| compound | symmetry | system | method | remark | result | measured |
|---|---|---|---|---|---|---|
| Mg2GeO4 | I4_1/amd, no. 141 | Ti dopant on a Mg site (Ti_Mg), site fraction 1/8 | MS-B86bl | doubtful: the moment doesn't fit the electron count, so bands are partly filled on this k-mesh | power reflection coefficient at 589 nm 6.021 %; refractive index at 589 nm 1.608; extinction coefficient at 589 nm 0.206; refractive index at 193 nm 2.104; extinction coefficient at 193 nm 0.481 | - |
| Pt4Bi3SbAs4 | R3, no. 146 | - | r²SCAN | - | power reflection coefficient at 589 nm 57.62 %; refractive index at 589 nm 4.720; extinction coefficient at 589 nm 3.440; refractive index at 193 nm 1.376; extinction coefficient at 193 nm 2.311 | - |
| MoSiGe | P3_212, no. 153 | - | LDA | - | power reflection coefficient at 589 nm 53.35 %; refractive index at 193 nm 2.078; extinction coefficient at 193 nm 3.714 | - |
| CoRhNi4Si6 | I4/mmm, no. 139 | - | GGA-PBEsol | - | power reflection coefficient at 589 nm 52.37 %; refractive index at 589 nm 2.580; extinction coefficient at 589 nm 2.975; refractive index at 193 nm 2.639; extinction coefficient at 193 nm 3.427 | - |
| ZnCdW2Se8 | P2, no. 3 | - | GGA-PBEsol | - | power reflection coefficient at 589 nm 50.53 %; refractive index at 589 nm 2.469; extinction coefficient at 589 nm 2.816; refractive index at 193 nm 1.913; extinction coefficient at 193 nm 1.866 | - |
| SrAu3Ga | P4/nmm, no. 129 | - | SCAN | - | power reflection coefficient at 589 nm 58.64 %; refractive index at 589 nm 2.261; extinction coefficient at 589 nm 3.351; refractive index at 193 nm 1.273; extinction coefficient at 193 nm 1.430 | - |
| CoCrO4 | Cmcm, no. 63 | - | GGA-PBEsol | - | power reflection coefficient at 589 nm 33.06 %; refractive index at 589 nm 2.420; extinction coefficient at 589 nm 1.662; refractive index at 193 nm 1.698; extinction coefficient at 193 nm 1.683 | - |
| WPd4 | I4/m, no. 87 | - | GGA-PBEsol | - | power reflection coefficient at 589 nm 66.95 %; extinction coefficient at 589 nm 4.950; refractive index at 193 nm 0.922; extinction coefficient at 193 nm 2.042 | - |
| CuAu-type CuInSe2 | - | - | optPBE-vdW | - | power reflection coefficient at 589 nm 27.75 %; refractive index at 589 nm 2.804; extinction coefficient at 589 nm 1.027; refractive index at 193 nm 1.831; extinction coefficient at 193 nm 2.058 | CuInSe2 (chalcopyrite, I-42d): refractive index = 2.8 (at 600 nm) |
| TiAu4Zn3 | Cmmm, no. 65 | - | BEEF-vdW | - | power reflection coefficient at 589 nm 65.08 %; refractive index at 589 nm 2.696; extinction coefficient at 589 nm 4.149; refractive index at 193 nm 1.153; extinction coefficient at 193 nm 1.737 | - |
| TaAg3 | P4/mmm, no. 123 | - | r²SCAN | - | power reflection coefficient at 589 nm 58.82 %; extinction coefficient at 589 nm 3.599; refractive index at 193 nm 1.132 | - |
| Cs2NiBrCl5 | I4mm | I substituting for Cl (site 1 of 2), 20% I | LDA | doubtful | power reflection coefficient at 589 nm 22.75 %; refractive index at 589 nm 1.852; extinction coefficient at 589 nm 1.206 | - |
| Cu2ZnGeTe4 | I-4, no. 82 | Cd dopant on a Cu site (Cd_Cu) (site 2 of 2), doped with 25% cadmium | GGA-PBEsol | - | power reflection coefficient at 589 nm 35.85 %; refractive index at 589 nm 3.585; extinction coefficient at 589 nm 1.155; refractive index at 193 nm 1.320; extinction coefficient at 193 nm 2.243 | - |
| ZrW2MoS8 | Pmm2, no. 25 | - | rSCAN | - | power reflection coefficient at 589 nm 33.04 %; refractive index at 589 nm 3.567; extinction coefficient at 589 nm 0.673; refractive index at 193 nm 2.247; extinction coefficient at 193 nm 2.230 | - |
| Hf2In4Ga | P4/mbm, no. 127 | - | GGA-PBEsol | - | power reflection coefficient at 589 nm 55.10 %; refractive index at 589 nm 3.521; extinction coefficient at 589 nm 3.306; refractive index at 193 nm 0.856; extinction coefficient at 193 nm 2.530 | - |
| V6CrFe | P4/mmm, no. 123 | - | r²SCAN | - | power reflection coefficient at 589 nm 62.28 %; refractive index at 589 nm 3.614; extinction coefficient at 589 nm 4.127; refractive index at 193 nm 0.611; extinction coefficient at 193 nm 2.461 | - |